| Crystal | Symmetry | Case | Theory | Remark | Formation energy with Fermi level in mid gap [eV] |
|---|---|---|---|---|---|
| TiGe2O6 | C2/c | Al on Ge's site, in the growth that favours it most | r2SCAN with HSE06 band edges | - | 1.06 |
| pseudowollastonite-type BaGeO3 | C2/c | Cl on O's site, site 8f at 0.22 0.41 0.39, in the growth that favours it most | r2SCAN with HSE06 band edges | - | 1.14 |
| dysprosium oxide | Ia3̄ | Zr_Dy defect, lattice site 8a (0 0 0), growth environment most favourable for its incorporation | r2SCAN with HSE06 band edges | further charges may be stable | -1.44 |
| CdGeN2 | Pna21 | Ge on Cd's site, in equilibrium with the phases into which the crystal would decompose | r2SCAN with HSE06 band edges | further charges may be stable | -0.32 |
| InAlN₂ | Pmc2₁ | O_N defect, 2b position, fractional coordinates 0.5, 0.37, 0.15, equilibrated with the material's decomposition products | r2SCAN with HSE06 band edges | - | -0.18 |
| wurtzite GaP | P63mc | Mn on Ga's site, in the growth that favours it most | r2SCAN with HSE06 band edges | - | 0.54 |
| titanium dioxide-II | - | Cl_O defect, under the most favorable growth conditions for the defect | r2SCAN with HSE06 band edges | further charges may be stable | 0.54 |
| AgMoO2(PO4) | P21/c | interstitial Ag, in the growth that favours it most | r2SCAN with HSE06 band edges | - | -0.01 |